Simulation summary

PBE+D3(BJ) run on AlGa3B4N4As4 (P-6m2, hexagonal) (remark: doubtful: the cell and its end members may not have kept one structure) finished: formation energy referenced to the P-6m2 phases of AlBNAs and GaBNAs = -0.912 meV/atom
DFT (PBE) run on LuBiAl2O6 (R3, rhombohedral) finished: calculated VBM–CBM gap = 3.00 eV
WC run on ordered Hf0.5Ti0.5N(10-10) slab (P-3m1, trigonal), 10.7 Å film (remark: doubtful: it includes the strain energy of another functional's geometry) finished: γ_surf = 1.89 J/m2
DFT (PBEsol) run on Ta2Si (I4/mcm) finished: a-axis length = 6.143 angstrom, lattice constant c = 5.044 angstrom [experiment: a = 6.157, c = 5.039 Å (Al2Cu type, tetragonal)]
DFT (PBE) run on ordered GaAs0.8Sb0.2 (Cm, monoclinic), neutral As vacancy (V_As) (site 4 of 4), 30-atom cell, from the pure elements (remark: doubtful) finished: energy of formation = 2.76 eV
DFT (PBEsol) run on L12 MnPt3 (Pm-3m) finished: electronic DOS in a window of about ±0.2 eV centered on the Fermi energy = 0.815 states/eV per atom, average Fermi velocity = 4.066 10⁵ m/s, spin polarization around the Fermi energy = 29.48 %, highest spin magnetic moment among all atomic sites = 3.695 μB [experiment: ordered moment = 3.6 μB (for Mn)]
DFT (PBEsol) run on shandite-type Rh3Pb2Se2, neutral Se vacancy (V_Se), 28-atom cell finished: electronic DOS in a window of about ±0.4 eV centered on the Fermi energy = 0.541 states/eV per atom
PBE0@PBE run on CdTe finished: calculated width of the largest electronic gap close to EF = 2.107 eV, calculated energy of the lowest unoccupied state relative to the highest occupied state = 2.107 eV [experiment: band gap = 1.5 eV (sphalerite, at Γ)]
DFT (r2SCAN) run on PdNiInSb(100) slab (Pmn2_1, orthorhombic), 7.3 Å film finished: γ_surf = 1.06 J/m2
DFT (PBEsol) run on PbAl2O4 (Ama2), Ge substituting for Al, 1 in 12 finished: a-axis length = 8.511 angstrom, unit-cell edge length b = 9.222 angstrom, lattice constant c = 5.081 angstrom, mean distance between the dopant and its 4 nearest neighbours = 1.771 angstrom, per-atom volume change ΔV/V0 = 0.417 %
DFT (PBE) run on RuRhAgAl (F-43m), (110) surface, 6.6 Å film finished: work function φ = 4.76 eV
DFT (PBEsol) run on TaNbCN (R3m), (11-20) surface, 6.3 Å film finished: γ_surf = 3.05 J/m2
DFT (PBE) run on LiCuHBr(11-20) slab (R3m, rhombohedral), 7.5 Å film finished: slab thickness between the outermost nuclei = 6.284 angstrom, smallest interatomic separation = 1.551 angstrom
WC run on Fe3NiP2(100) slab (Pmn2_1, orthorhombic), 3.5 Å film finished: net magnetization = 1.08 μ_B/atom
PBE+D3(BJ) run on ordered WSe0.5Te1.5 (Pm, monoclinic), nanosheet, 3 layers finished: electronic DOS in a window of about ±0.2 eV centered on the Fermi energy = 0.200 states/eV per atom
rev-vdW-DF2 run on CdI2-type MgI2 finished: a-axis length = 4.158 angstrom, lattice constant c = 6.846 angstrom, mass density = 4.505 g/cm^3, average nearest-neighbour interatomic distance = 2.929 angstrom, average distance from Mg to its 6 nearest neighbors = 2.929 angstrom [experiment: a = 4.14, c = 6.9 Å (CdI2 type), density = 4.43 g/cm³ (298 K)]
DFT-LDA run on BiSbS3 (R3m, rhombohedral), nanosheet, 3 layers (remark: doubtful) finished: CBM depth below vacuum = 5.47 eV
DFT (PBE) run on InAs, film with its surfaces parallel to the (110) planes, about 13 Å thick, with Sb for the outermost As finished: ionization energy = 4.52 eV
DFT (r2SCAN) run on TiSnGe4O12 (C2, monoclinic) finished: volume = 13.2 Å³/atom
HSEsol run on CuPt-ordered Ga0.5Al0.5As(11-20) slab (R3m, rhombohedral), 8.1 Å film finished: calculated VBM–CBM gap = 1.72 eV
MACE-MPA-0 (machine-learned potential) run on NiCu4 (R-3m), (10-11) surface, 4.3 Å film finished: γ_surf = 1.63 J/m2
DFT (PBEsol) run on CuAu2(001) slab (C2/c, monoclinic), 11.4 Å film finished: average nearest-neighbour interatomic distance = 2.703 angstrom, slab thickness between the outermost nuclei = 9.226 angstrom, smallest interatomic separation = 2.673 angstrom
RPBE run on NaLiNb2O6 (R3, rhombohedral), substitutional Mg on the Li site (Mg_Li), 1 in 4 (remark: doubtful: it includes the strain energy of another functional's geometry) finished: energy of substitution = 0.03 eV
DFT (PBE) run on Au4Al7Ga (P-43m) finished: volume = 18.6 Å³/atom
DFT (r2SCAN) run on Ba2AgSb(110) slab (Fm-3m, cubic), 11.6 Å film finished: calculated direct gap Eg,dir = 0.542 eV
PBEsol+D3(BJ) run on AlInO3 (R3c, rhombohedral) finished: conduction-band effective mass = 0.29 m_e
DFT (PBEsol) run on PbFe2TiO6 (R3), neutral Ti-on-Fe antisite (site 2 of 2), 40-atom cell (remark: doubtful: the moment doesn't fit the electron count, so bands are partly filled on this k-mesh) finished: total spin magnetic moment of the cell = 4.827 μB, highest spin magnetic moment among all atomic sites = 3.627 μB
DFT (PBEsol) run on K4PtNi(11-20) slab (R-3m, rhombohedral), 10.7 Å film (remark: doubtful: the smearing may have much effect on the result) finished: net magnetization = 0.01 μ_B/atom
DFT (r2SCAN) run on SiGe (R-3m), under -1% of biaxial strain in the (0001) plane ({111} on the underlying cubic axes) finished: calculated width of the largest electronic gap close to EF = 0.536 eV, calculated energy of the lowest unoccupied state relative to the highest occupied state = 0.536 eV [experiment: Si0.5Ge0.5 (alloy, amorphous): optical gap = 1.45 eV (film, hydrogenated a-Si,Ge:H, about 50 at.% Ge, glow discharge, Tauc plot)]
DFT-LDA run on ScInN2 (P3m1) finished: enthalpy of formation = -1.15 eV per atom
DFT-LDA run on Li4Ta3NbO12 (R3, rhombohedral) (remark: doubtful: it includes the strain energy of another functional's geometry) finished: formation energy referenced to the R3c phases of LiTaO3 and LiNbO3 = 0.823 meV/atom
DFT (PBEsol) run on Si3C (R3m), (11-20) surface, 4.9 Å film finished: electronic DOS in a window of about ±0.2 eV centered on the Fermi energy = 0.354 states/eV per atom